Relaxed structures from a DFT study of the reaction Si-H + CH3OH → Si-OCH3 + H2 of one molecule with one Si-H bond in hydrogenated amorphous silicon carbide (SiC:H) with 42% H (modelled as Si40C44H60)

They can include metastable forms, forms that only their symmetry keeps from distorting, and reference structures, such as a clean host or a free molecule. Many lattices were held, and may come from another functional. Learned potentials proposed many of the starting structures, and made any amorphous part.

A cell of the film with the gas or its products, at a minimum along the reaction's path (45 C, 64 H, 1 O and 40 Si atoms), relaxed in r2SCAN+rVV10:
150
Lattice="11.5108 0.0147 0.3365 0.017 11.3964 0.351 0.337 0.3487 11.2962" pbc="T T T"
C 2.883 0.854 0.303
H 0.675 6.508 0.32
H 7.414 1.234 0.444
Si 1.094 1.489 0.48
H 10.338 3.781 0.52
C 3.784 3.932 0.549
H 2.798 4.407 0.496
H 8.922 6.211 0.644
H 6.614 8.066 0.571
C 11.149 0.336 1.049
C 8.035 0.494 0.987
Si 10.337 8.096 1.008
H 5.349 10.197 1.141
Si 9.606 1.486 1.294
H 6.892 5.418 1.447
C 9.425 6.587 1.544
H 4.064 3.837 1.603
Si 1.675 8.963 1.738
H 10.173 5.824 1.809
Si 3.563 0.089 1.933
C 1.015 2.542 2.042
H 1.73 3.374 2.083
C 5.248 10.548 2.175
Si 6.728 0.186 2.34
H 1.89 5.755 2.251
H 4.695 6.732 2.309
H 6.69 8.487 2.415
H 11.531 2.996 2.515
H 7.741 4.298 2.499
C 7.145 5.222 2.499
C 11.221 8.93 2.48
H 6.225 1.582 2.551
H 9.641 1.985 2.7
Si 2.305 7.094 2.743
H 8.275 9.019 2.83
Si 11.019 10.707 2.915
H 6.213 5.019 3.02
Si 8.275 6.667 2.974
C 2.755 9.921 2.956
H 3.756 2.314 3.127
C 4.173 7.238 3.137
C 7.464 8.347 3.176
Si 4.42 9.157 3.243
C 3.343 1.315 3.314
H 9.638 10.891 3.41
Si 1.489 1.499 3.587
H 11.402 5.011 3.842
C 0.633 11.199 4.066
H 3.84 0.922 4.21
C 1.23 7.766 4.227
Si 10.869 8.123 4.249
H 4.107 4.835 4.328
H 1.882 5.109 4.336
C 7.289 11.036 4.415
C 9.371 6.674 4.496
Si 1.805 9.731 4.531
H 8.327 11.34 4.557
H 6.669 0.257 4.746
H 0.623 3.457 4.675
Si 4.506 6.227 4.723
H 8.555 3.741 4.774
Si 6.915 9.231 4.769
H 6.464 4.836 4.93
H 10.018 2.794 5.045
Si 10.456 5.279 4.967
C 5.066 9.289 4.985
H 9.776 0.459 5.12
C 1.219 2.643 5.098
H 5.756 2.63 5.238
H 2.212 3.094 5.248
Si 1.593 6.244 5.237
C 9.496 3.71 5.34
C 6.268 5.805 5.401
H 4.791 8.324 5.439
H 6.194 2.463 5.82
Si 7.971 6.608 5.849
C 10.583 9.191 5.817
Si 10.999 11.066 5.806
H 4.512 0.371 5.855
C 3.193 6.638 6.108
C 7.56 8.345 6.323
H 5.96 5.514 6.42
C 11.479 5.958 6.439
C 2.515 9.845 6.433
Si 4.396 10.298 6.399
H 8.256 11.505 6.575
Si 0.571 2.161 6.81
H 3.424 5.899 6.891
Si 9.067 9.178 6.944
Si 11.392 7.818 7.032
C 11.535 0.374 7.103
Si 2.324 8.074 7.052
Si 9.17 3.806 7.168
C 8.424 5.554 7.424
C 8.471 10.926 7.477
H 8.127 2.829 7.593
Si 0.252 4.947 7.649
H 5.39 7.166 7.566
H 1.704 4.636 7.761
H 7.413 5.265 7.769
Si 6.378 8.249 7.779
H 3.786 0.465 7.941
C 5.493 9.884 7.912
Si 1.53 10.814 7.891
H 6.383 1.072 7.991
C 10.789 3.372 8.05
C 10.003 8.102 8.274
H 4.436 3.002 8.419
C 2.846 0.358 8.5
Si 6.883 11.063 8.479
Si 9.975 11.424 8.464
Si 2.152 2.103 8.597
Si 8.871 6.741 8.816
H 4.854 9.855 8.807
C 2.728 7.824 8.861
H 3.797 8.002 9.032
C 3.604 3.158 9.121
H 3.366 4.229 9.118
H 2.566 6.752 9.052
H 11.489 5.807 9.172
H 6.271 3.615 9.289
C 7.323 7.674 9.331
C 0.652 10.086 9.445
Si 10.418 9.456 9.486
C 9.931 0.912 9.723
Si 10.682 2.637 9.818
H 6.636 6.955 9.809
H 7.571 2.562 9.862
C 0.914 2.059 9.96
H 9.345 5.964 9.997
Si 1.706 8.74 10.139
C 6.685 3.12 10.178
C 7.248 10.683 10.257
Si 11.585 0.331 10.461
H 11.516 7.021 10.529
H 4.812 11.022 10.467
Si 3.374 11.248 10.624
Si 7.708 8.922 10.69
O 5.758 2.209 10.757
H 6.403 11.083 10.818
Si 4.169 2.681 10.874
H 6.977 3.89 10.905
C 0.525 7.594 10.962
C 9.507 9.421 11.149
Si 8.803 11.244 11.106
C 2.778 9.618 11.346
C 10.008 3.355 11.415
H 9.004 3.788 11.367
H 4.829 4.976 11.373
H 3.712 9.048 11.519

A cell of the film after the reaction, with the volatile product taken out (45 C, 62 H, 1 O and 40 Si atoms), relaxed in r2SCAN+rVV10:
148
Lattice="11.5108 0.0147 0.3365 0.017 11.3964 0.351 0.337 0.3487 11.2962" pbc="T T T"
C 2.882 0.853 0.303
H 0.675 6.508 0.319
H 7.414 1.234 0.443
Si 1.094 1.488 0.48
H 10.339 3.78 0.519
C 3.779 3.933 0.55
H 2.794 4.408 0.496
H 8.921 6.211 0.644
H 6.612 8.068 0.57
C 11.148 0.335 1.048
C 8.035 0.494 0.986
Si 10.337 8.096 1.007
H 5.35 10.197 1.14
Si 9.606 1.486 1.293
H 6.887 5.424 1.449
C 9.425 6.588 1.544
H 4.06 3.839 1.604
Si 1.676 8.962 1.738
H 10.172 5.824 1.809
Si 3.563 0.089 1.932
C 1.014 2.542 2.041
H 1.729 3.373 2.082
C 5.249 10.548 2.174
Si 6.728 0.187 2.339
H 1.891 5.754 2.252
H 4.696 6.732 2.31
H 6.692 8.49 2.414
H 6.225 1.583 2.549
H 11.53 2.996 2.513
H 7.739 4.302 2.497
C 7.143 5.226 2.5
C 11.222 8.929 2.479
H 9.64 1.985 2.699
Si 2.307 7.093 2.744
H 8.277 9.022 2.829
Si 11.019 10.706 2.914
H 6.213 5.022 3.024
Si 8.275 6.669 2.974
C 2.756 9.92 2.956
H 3.756 2.313 3.129
C 4.175 7.238 3.138
C 7.466 8.35 3.175
Si 4.421 9.157 3.243
C 3.341 1.314 3.313
H 9.638 10.889 3.409
Si 1.488 1.499 3.585
H 11.404 5.012 3.841
C 0.633 11.199 4.066
H 3.837 0.922 4.209
C 1.231 7.766 4.227
Si 10.87 8.122 4.249
H 4.1 4.834 4.325
H 1.882 5.109 4.337
C 7.29 11.039 4.416
C 9.37 6.673 4.496
Si 1.806 9.731 4.531
H 8.328 11.342 4.555
H 6.671 0.262 4.747
H 0.623 3.457 4.675
Si 4.505 6.222 4.723
H 8.558 3.74 4.772
Si 6.916 9.232 4.769
H 6.455 4.815 4.943
H 10.021 2.794 5.045
Si 10.458 5.279 4.966
C 5.067 9.291 4.985
H 9.777 0.458 5.12
C 1.219 2.642 5.097
H 2.212 3.093 5.247
Si 1.593 6.244 5.238
C 9.498 3.709 5.34
C 6.265 5.791 5.406
H 4.791 8.326 5.439
Si 7.97 6.602 5.849
C 10.582 9.19 5.816
Si 10.999 11.066 5.805
H 4.526 0.378 5.855
C 3.194 6.638 6.108
C 7.559 8.341 6.321
H 5.955 5.516 6.429
C 11.48 5.958 6.44
C 2.518 9.848 6.432
Si 4.4 10.302 6.398
H 8.258 11.501 6.574
Si 0.572 2.161 6.81
H 3.424 5.9 6.893
Si 9.066 9.174 6.943
Si 11.393 7.818 7.031
C 11.536 0.373 7.103
Si 2.326 8.076 7.051
Si 9.17 3.803 7.168
C 8.425 5.553 7.425
C 8.472 10.922 7.476
H 8.126 2.827 7.59
Si 0.252 4.947 7.648
H 5.388 7.168 7.567
H 1.705 4.636 7.76
H 7.415 5.263 7.772
Si 6.378 8.25 7.779
H 3.787 0.464 7.942
C 5.494 9.885 7.912
Si 1.531 10.814 7.891
H 6.387 1.074 7.983
C 10.79 3.372 8.049
C 10.004 8.101 8.273
H 4.436 3.004 8.422
C 2.847 0.357 8.501
Si 6.885 11.065 8.476
Si 9.975 11.423 8.463
Si 2.152 2.102 8.597
Si 8.872 6.74 8.816
H 4.856 9.856 8.806
C 2.729 7.825 8.861
H 2.566 6.753 9.049
H 3.798 8.001 9.033
C 3.603 3.158 9.122
H 3.363 4.229 9.12
H 11.489 5.806 9.172
H 6.268 3.621 9.296
C 7.324 7.675 9.33
C 0.653 10.086 9.445
Si 10.418 9.455 9.485
C 9.932 0.911 9.721
Si 10.683 2.637 9.817
H 6.636 6.956 9.808
H 7.569 2.566 9.865
C 0.914 2.058 9.96
H 9.344 5.964 9.998
Si 1.706 8.739 10.138
C 6.683 3.124 10.184
C 7.248 10.685 10.255
Si 11.585 0.331 10.46
H 11.515 7.02 10.529
H 4.811 11.021 10.468
Si 3.374 11.248 10.625
Si 7.707 8.923 10.688
O 5.757 2.212 10.762
H 6.403 11.085 10.816
Si 4.167 2.681 10.876
H 6.976 3.893 10.912
C 0.525 7.593 10.961
C 9.507 9.421 11.148
Si 8.803 11.244 11.105
C 2.778 9.617 11.346
C 10.008 3.355 11.414
H 9.005 3.789 11.366
H 4.825 4.976 11.373
H 3.712 9.047 11.518

A cell of the film after the reaction, with the volatile product taken out (45 C, 62 H, 1 O and 40 Si atoms), relaxed in r2SCAN+rVV10:
148
Lattice="11.5108 0.0147 0.3365 0.017 11.3964 0.351 0.337 0.3487 11.2962" pbc="T T T"
C 2.888 0.866 0.253
H 0.684 6.521 0.269
H 7.423 1.249 0.391
Si 1.101 1.501 0.43
H 2.783 4.423 0.431
H 10.358 3.79 0.47
C 3.77 3.951 0.495
H 6.621 8.083 0.519
H 8.926 6.226 0.594
C 8.043 0.509 0.934
C 11.155 0.349 0.997
Si 10.345 8.11 0.956
H 5.359 10.211 1.09
Si 9.614 1.5 1.242
H 6.876 5.453 1.407
C 9.431 6.602 1.493
H 4.043 3.864 1.552
Si 1.685 8.976 1.687
H 10.179 5.837 1.756
Si 3.571 0.103 1.881
C 1.02 2.555 1.99
H 1.735 3.387 2.031
C 5.257 10.563 2.124
H 1.901 5.767 2.201
Si 6.737 0.202 2.288
H 4.706 6.745 2.259
H 7.754 4.321 2.421
C 7.151 5.24 2.45
H 6.698 8.5 2.365
C 11.231 8.942 2.429
H 6.236 1.598 2.499
H 11.536 3.008 2.463
H 9.649 1.997 2.649
Si 2.316 7.107 2.693
H 8.283 9.035 2.776
Si 8.284 6.682 2.925
C 2.764 9.934 2.905
Si 11.027 10.719 2.863
H 6.232 5.02 2.987
H 3.764 2.327 3.078
C 4.185 7.252 3.087
C 7.474 8.362 3.125
Si 4.43 9.172 3.192
C 3.349 1.328 3.262
H 9.646 10.901 3.358
Si 1.496 1.512 3.535
H 11.411 5.023 3.792
C 0.641 11.212 4.014
H 3.845 0.936 4.158
C 1.239 7.779 4.176
Si 10.878 8.136 4.198
H 4.11 4.848 4.273
H 1.889 5.121 4.287
C 9.379 6.686 4.446
C 7.299 11.053 4.365
Si 1.814 9.745 4.48
H 8.336 11.356 4.505
H 0.633 3.471 4.625
H 6.679 0.276 4.696
H 8.567 3.753 4.722
Si 4.514 6.237 4.672
Si 6.924 9.246 4.719
H 6.46 4.825 4.91
Si 10.466 5.291 4.917
C 5.075 9.305 4.934
C 1.228 2.655 5.047
H 10.028 2.807 4.996
H 9.785 0.471 5.069
H 2.222 3.105 5.197
Si 1.601 6.258 5.187
C 9.506 3.722 5.291
C 6.272 5.807 5.359
H 4.799 8.34 5.389
H 4.532 0.392 5.804
Si 7.979 6.617 5.799
C 10.591 9.203 5.766
Si 11.007 11.079 5.754
C 3.202 6.652 6.056
C 7.567 8.356 6.271
Si 4.408 10.316 6.348
H 5.962 5.547 6.385
C 11.489 5.972 6.389
C 2.527 9.862 6.381
H 8.267 11.514 6.523
Si 0.58 2.174 6.759
H 3.432 5.913 6.841
Si 9.075 9.188 6.893
Si 11.401 7.832 6.981
Si 2.334 8.089 7
C 11.544 0.387 7.052
Si 9.178 3.817 7.119
C 8.434 5.567 7.375
C 8.481 10.936 7.425
H 8.133 2.843 7.544
H 5.394 7.185 7.519
Si 0.261 4.96 7.598
H 1.714 4.65 7.711
H 7.424 5.277 7.721
Si 6.387 8.265 7.729
Si 1.539 10.828 7.84
H 3.795 0.477 7.89
H 6.397 1.089 7.933
C 5.503 9.901 7.861
C 10.799 3.386 7.998
C 10.013 8.116 8.223
C 2.855 0.37 8.449
H 4.452 3.005 8.374
Si 6.894 11.079 8.426
Si 9.983 11.437 8.412
Si 2.161 2.115 8.546
Si 8.88 6.755 8.765
C 2.737 7.838 8.81
H 4.864 9.872 8.755
H 2.573 6.765 8.998
H 3.806 8.013 8.982
C 3.616 3.168 9.069
H 3.382 4.24 9.06
H 11.499 5.821 9.122
H 6.267 3.707 9.32
C 7.332 7.689 9.28
Si 10.427 9.469 9.435
C 0.661 10.1 9.394
C 9.94 0.926 9.671
H 7.565 2.609 9.816
Si 10.693 2.651 9.766
H 6.645 6.969 9.758
C 0.923 2.071 9.909
H 9.352 5.979 9.948
Si 1.715 8.753 10.087
C 6.69 3.16 10.174
C 7.257 10.699 10.204
Si 11.593 0.345 10.409
H 4.82 11.037 10.417
H 11.524 7.033 10.478
Si 7.716 8.937 10.638
Si 3.382 11.262 10.573
O 5.762 2.231 10.722
Si 4.17 2.696 10.826
H 6.412 11.099 10.767
H 6.999 3.887 10.937
C 0.534 7.606 10.911
C 9.516 9.435 11.098
Si 8.812 11.259 11.054
H 9.022 3.811 11.317
H 4.817 4.995 11.32
C 2.787 9.63 11.295
C 10.022 3.37 11.365
H 3.721 9.061 11.467

A cell of the film after the gas was taken out (44 C, 60 H and 40 Si atoms), relaxed in r2SCAN+rVV10:
144
Lattice="11.5108 0.0147 0.3365 0.017 11.3964 0.351 0.337 0.3487 11.2962" pbc="T T T"
H 0.623 6.485 0.249
C 2.829 0.792 0.251
H 7.369 1.245 0.336
Si 1.062 1.471 0.409
H 10.155 3.824 0.414
H 6.577 8.064 0.498
C 4.205 3.706 0.562
H 8.873 6.2 0.582
H 3.283 4.265 0.758
C 7.976 0.497 0.895
Si 10.297 8.082 0.939
C 11.096 0.333 0.979
H 5.307 10.154 1.072
Si 9.552 1.485 1.207
H 6.866 5.369 1.408
H 4.698 3.497 1.517
C 9.384 6.575 1.479
H 10.135 5.81 1.735
Si 1.637 8.927 1.674
C 0.998 2.534 1.962
H 1.736 3.348 1.992
C 5.208 10.515 2.103
H 1.872 5.716 2.18
H 4.667 6.698 2.248
Si 3.531 11.44 2.222
Si 6.682 0.165 2.26
H 6.66 8.463 2.348
H 11.524 3.012 2.428
C 11.188 8.914 2.41
H 6.162 1.556 2.464
H 7.729 4.274 2.47
C 7.126 5.194 2.461
H 9.588 1.995 2.61
Si 2.274 7.06 2.679
H 8.244 8.999 2.759
Si 10.98 10.694 2.841
Si 8.245 6.648 2.916
C 2.719 9.879 2.894
H 3.722 2.278 3.047
H 6.199 4.991 2.99
C 4.143 7.207 3.073
C 7.434 8.328 3.109
C 3.307 1.282 3.242
Si 4.386 9.125 3.178
H 9.6 10.869 3.342
Si 1.457 1.483 3.511
H 11.362 4.976 3.788
C 0.6 11.182 3.99
H 3.8 0.897 4.142
C 1.194 7.738 4.159
Si 10.836 8.103 4.182
H 4.072 4.807 4.266
H 1.847 5.084 4.274
C 7.254 11.025 4.337
C 9.342 6.655 4.435
Si 1.768 9.707 4.464
H 8.291 11.333 4.476
H 0.584 3.433 4.608
H 6.633 0.249 4.667
H 8.513 3.723 4.726
Si 4.474 6.197 4.661
Si 6.884 9.216 4.699
H 6.421 4.79 4.915
Si 10.42 5.255 4.913
C 5.036 9.269 4.917
C 1.192 2.624 5.025
H 9.974 2.773 4.992
H 9.749 0.443 5.053
H 2.183 3.084 5.162
Si 1.559 6.221 5.173
C 9.454 3.687 5.292
C 6.233 5.777 5.353
H 4.766 8.304 5.376
C 10.555 9.174 5.748
Si 10.973 11.052 5.736
H 4.487 0.359 5.782
Si 7.941 6.588 5.787
C 3.161 6.617 6.041
C 7.53 8.329 6.252
Si 4.366 10.282 6.327
H 5.924 5.531 6.382
C 11.45 5.938 6.38
C 2.485 9.827 6.364
H 8.233 11.488 6.499
Si 0.561 2.146 6.745
H 3.389 5.881 6.828
Si 9.038 9.162 6.874
C 11.514 0.36 7.034
Si 11.362 7.8 6.965
Si 2.293 8.055 6.982
Si 9.141 3.788 7.124
C 8.399 5.541 7.364
C 8.445 10.911 7.402
H 5.353 7.162 7.499
H 8.101 2.829 7.597
Si 0.231 4.93 7.589
H 1.686 4.625 7.707
H 7.39 5.247 7.712
Si 6.348 8.239 7.71
C 5.464 9.874 7.839
Si 1.502 10.796 7.826
H 3.765 0.428 7.89
H 6.356 1.064 7.912
C 10.776 3.353 7.98
C 9.974 8.09 8.205
C 2.82 0.329 8.442
H 4.436 3.106 8.4
Si 6.855 11.055 8.399
Si 9.949 11.41 8.39
Si 2.151 2.086 8.547
H 4.828 9.844 8.735
Si 8.843 6.731 8.751
C 2.69 7.801 8.791
H 2.529 6.727 8.973
H 3.758 7.98 8.969
C 3.607 3.132 9.121
H 11.46 5.787 9.113
H 3.311 4.183 9.241
C 7.292 7.662 9.261
Si 10.386 9.444 9.417
C 0.622 10.069 9.38
C 9.905 0.896 9.647
Si 10.654 2.62 9.74
H 6.606 6.942 9.739
C 0.889 2.043 9.892
H 9.319 5.964 9.936
Si 1.662 8.708 10.067
C 7.216 10.669 10.175
H 4.769 10.988 10.418
H 11.458 6.997 10.463
H 5.603 1.906 10.603
Si 7.676 8.91 10.616
Si 3.326 11.198 10.568
H 6.362 11.045 10.74
Si 11.57 11.714 10.743
Si 4.257 2.525 10.813
C 0.475 7.57 10.889
Si 8.767 11.237 11.024
C 9.472 9.413 11.08
H 8.872 3.677 11.19
C 9.911 3.336 11.304
H 5.207 4.713 11.282
C 2.739 9.566 11.281
H 3.671 8.991 11.447

A cell of the film with the gas or its products, at a minimum along the reaction's path (45 C, 64 H, 1 O and 40 Si atoms), relaxed in r2SCAN+rVV10:
150
Lattice="10.943 0.0954 0.0464 0.0958 11.2304 -0.11 0.0471 -0.1086 11.5707" pbc="T T T"
H 3.013 1.012 0.025
H 7.075 7.824 -0.018
C 6.799 6.771 0.103
H 5.455 11.069 0.08
H 10.054 9.707 0.241
Si 3.951 4.284 0.251
C 10.848 10.438 0.416
Si 1.544 9.479 0.568
H 6.739 9.892 0.579
Si 2.977 6.811 0.712
C 1.309 7.635 0.694
H 2.711 3.765 0.905
H 10.522 5.911 0.997
C 4.39 7.991 1.037
H 10.613 11 1.328
C 6.94 1.737 1.363
C 9.502 5.861 1.391
H 6.004 1.175 1.475
C 5.266 4.759 1.548
H 8.642 8.896 1.544
O 6.728 9.715 1.533
Si 6.85 3.653 1.557
Si 5.744 6.696 1.615
H 0.834 7.36 1.637
H 0.281 2.806 1.678
C 10.125 2.917 1.689
H 8.571 10.657 1.764
H 2.871 11.128 1.824
H 2.886 5.867 1.864
H 9.325 6.811 1.896
C 8.059 9.717 1.986
C 2.465 10.134 2.052
H 7.553 1.379 2.204
H 9.775 2.005 2.191
H 4.783 4.458 2.486
Si 3.801 8.922 2.526
Si 9.483 4.438 2.612
H 10.329 8.39 2.709
H 7.595 7.521 2.921
H 1.792 10.262 2.909
H 8.019 9.589 3.066
H 4.624 0.999 3.247
C 7.714 4.155 3.188
H 3.064 7.814 3.241
C 6.634 7.113 3.265
H 9.315 0.061 3.736
H 10.414 4.714 3.746
C 10.456 8.073 3.745
H 7.745 3.246 3.818
H 10.238 7.008 3.83
C 4.908 9.58 3.827
H 4.558 5.505 3.883
H 0.579 8.105 3.942
H 0.141 10.77 3.882
H 2.112 1.368 3.998
H 5.258 2.674 4.205
Si 6.946 5.569 4.246
H 7.487 0.372 4.279
Si 5.05 0.124 4.368
C 10.091 10.918 4.394
Si 6.147 8.429 4.577
C 5.125 5.293 4.799
Si 9.587 9.207 4.933
H 2.601 3.633 4.963
C 6.738 0.543 5.059
H 9.18 5.741 5.12
H 2.401 8.961 5.229
H 6.788 1.603 5.316
Si 4.912 3.548 5.345
H 2.856 6.589 5.263
C 7.733 9.055 5.4
Si 3.812 9.431 5.362
Si 2.455 1.337 5.451
H 9.769 2.204 5.464
C 8.225 5.895 5.643
H 0.941 5.718 5.73
C 3.785 0.073 5.781
C 3.076 3.117 5.828
Si 10.108 0.84 5.958
H 0.231 4.126 5.961
Si 4.159 6.41 5.969
H 1.278 10.773 5.974
C 4.951 8.084 6.128
C 1 0.595 6.382
Si 7.365 10.679 6.39
C 0.757 4.939 6.478
Si 8.352 7.656 6.534
C 10.049 8.591 6.647
C 6.204 3.602 6.707
H 10.987 8.034 6.704
Si 7.873 4.505 6.937
H 6.441 2.601 7.077
H 9.929 3.031 7.228
Si 2.356 4.266 7.199
H 0.081 5.338 7.242
C 8.898 0.23 7.333
H 5.253 1.571 7.381
Si 4.47 0.344 7.462
C 3.749 5.504 7.56
C 5.926 10.34 7.692
Si 5.679 8.436 7.842
C 9.058 3.252 7.853
H 1.32 7.046 7.872
H 2.754 9.373 7.917
Si 9.87 9.937 7.997
Si 5.068 4.251 8.069
Si 1.321 0.596 8.205
C 7.406 7.71 8.16
Si 8.631 1.591 8.716
H 0.474 1.712 8.663
H 9.49 3.86 8.657
Si 7.667 5.912 8.703
C 3.163 0.815 8.791
C 1.625 7.263 8.899
C 0.47 10.383 8.891
C 2.09 3.63 8.96
Si 3.347 6.518 9.109
Si 1.826 9.109 9.083
Si 3.679 2.654 9.218
H 1.165 3.098 9.155
Si 8.129 9.106 9.309
C 6.212 4.886 9.379
C 4.788 7.723 9.381
Si 6.5 10.867 9.374
C 6.983 1.46 9.637
H 2.049 4.533 9.579
H 9.948 5.307 9.633
H 0.891 6.794 9.559
H 9.557 7.011 9.833
C 9.139 6.001 9.865
Si 6.477 3.237 10.277
Si 5.507 6.255 10.393
Si 3.395 -0.01 10.482
C 9.499 1.412 10.474
Si 10.909 0.227 10.639
H 8.557 8.623 10.65
C 2.676 9.563 10.645
C 5.219 10.524 10.687
H 1.176 0.976 10.818
C 4.713 2.819 10.813
C 3.715 5.736 10.83
H 10.594 3.924 10.886
Si 4.406 8.823 10.888
Si 7.829 1.005 11.284
H 4.713 1.931 11.45
H 7.94 10.773 11.358
Si 9.609 2.982 11.475
C 7.866 3.801 11.511
Si 8.364 5.596 11.508
H 0.694 7.194 11.46

A cell of the film with the gas or its products, at a minimum along the reaction's path (45 C, 64 H, 1 O and 40 Si atoms), relaxed in r2SCAN+rVV10:
150
Lattice="10.943 0.0954 0.0464 0.0958 11.2304 -0.11 0.0471 -0.1086 11.5707" pbc="T T T"
C 7.756 3.901 0.005
Si 8.261 5.688 -0.021
H 2.934 1.037 0.084
C 6.709 6.691 0.14
H 0.645 7.303 0.071
H 5.471 11.021 0.159
Si 3.88 4.306 0.32
H 10.074 9.942 0.546
C 10.919 10.62 0.565
Si 1.546 9.537 0.657
Si 2.966 6.858 0.794
C 1.309 7.693 0.842
C 7.966 9.21 0.839
H 6.883 9.361 0.897
H 2.642 3.793 0.982
H 10.478 5.901 1.012
C 4.402 8.029 1.094
H 8.453 10.092 1.259
C 6.876 1.755 1.434
C 9.463 5.859 1.422
H 8.233 8.348 1.446
H 10.821 11.286 1.431
H 5.936 1.196 1.538
Si 6.793 3.667 1.631
C 5.202 4.762 1.625
H 0.223 2.798 1.735
C 10.068 2.921 1.747
Si 5.703 6.684 1.673
H 0.876 7.426 1.809
H 2.897 5.908 1.941
H 9.313 6.811 1.929
H 2.917 11.164 1.899
C 2.5 10.174 2.126
H 7.506 1.371 2.252
H 9.705 2.017 2.251
H 4.716 4.455 2.559
Si 3.816 8.954 2.588
Si 9.443 4.454 2.661
H 10.155 8.427 2.75
H 7.571 7.568 2.992
H 1.826 10.315 2.981
H 4.593 1.042 3.313
C 7.675 4.185 3.251
C 6.606 7.146 3.316
H 3.107 7.836 3.312
H 9.24 0.046 3.769
H 10.378 4.739 3.789
C 10.346 8.101 3.776
H 7.707 3.28 3.885
H 4.525 5.552 3.932
H 10.145 7.033 3.866
H 0.48 8.147 3.91
C 4.942 9.634 3.86
H 2.076 1.39 4.035
H 11.018 10.875 3.968
H 5.215 2.713 4.237
Si 6.915 5.604 4.309
Si 5.029 0.177 4.436
H 7.456 0.394 4.354
C 10.026 10.93 4.435
Si 6.137 8.462 4.638
C 5.088 5.33 4.847
H 2.55 3.654 5.002
Si 9.525 9.229 4.998
C 6.71 0.588 5.133
H 9.14 5.794 5.201
H 2.405 8.988 5.213
H 2.821 6.629 5.324
H 6.781 1.648 5.384
Si 4.867 3.58 5.382
Si 3.808 9.465 5.393
Si 2.411 1.356 5.49
H 9.714 2.212 5.522
C 7.691 9.088 5.476
C 8.179 5.939 5.716
C 3.748 0.099 5.827
H 0.901 5.74 5.758
C 3.029 3.141 5.866
Si 10.055 0.846 6.009
H 0.181 4.156 6.016
Si 4.127 6.442 6.023
H 1.241 10.78 6.009
C 4.926 8.116 6.181
C 0.957 0.602 6.415
C 0.716 4.971 6.518
Si 7.319 10.711 6.462
Si 8.308 7.699 6.634
C 6.157 3.621 6.742
C 10.002 8.63 6.724
H 10.934 8.063 6.794
Si 7.818 4.535 6.99
H 6.398 2.619 7.105
Si 2.312 4.293 7.239
H 9.867 3.052 7.253
H 10.993 5.482 7.328
C 8.848 0.247 7.406
H 5.201 1.599 7.421
Si 4.423 0.37 7.517
C 3.715 5.52 7.606
H 1.387 7.125 7.825
C 5.879 10.373 7.759
C 9.009 3.28 7.891
Si 5.647 8.468 7.914
H 2.741 9.432 7.98
Si 5.018 4.252 8.105
Si 9.824 9.963 8.094
Si 1.276 0.626 8.243
C 7.373 7.758 8.281
H 0.423 1.756 8.659
H 9.456 3.887 8.686
C 3.118 0.84 8.848
Si 8.574 1.628 8.766
Si 7.596 5.931 8.76
C 1.621 7.301 8.879
C 0.442 10.427 8.948
C 2.039 3.659 8.999
Si 3.312 6.54 9.15
Si 1.801 9.148 9.134
H 1.111 3.133 9.195
Si 3.623 2.676 9.268
C 6.144 4.89 9.416
C 4.752 7.731 9.442
Si 6.445 10.921 9.443
H 0.867 6.772 9.469
Si 8.068 9.197 9.486
H 2.005 4.561 9.62
C 6.912 1.526 9.668
H 9.876 5.29 9.665
C 9.067 5.98 9.907
H 9.481 6.984 9.881
H 10.816 8.336 10.155
Si 6.407 3.263 10.326
Si 5.429 6.227 10.443
Si 3.351 0.017 10.549
C 9.434 1.427 10.523
Si 10.884 0.288 10.694
H 10.346 8.467 10.711
C 2.642 9.577 10.705
H 1.123 1.093 10.795
C 5.17 10.553 10.755
C 4.643 2.848 10.873
H 10.537 3.935 10.948
C 3.639 5.761 10.894
Si 4.379 8.845 10.932
O 8.481 8.832 11.084
Si 7.742 1.085 11.326
H 7.71 10.882 11.35
H 4.647 1.955 11.503
Si 9.554 2.989 11.533
H 6.986 7.608 11.462
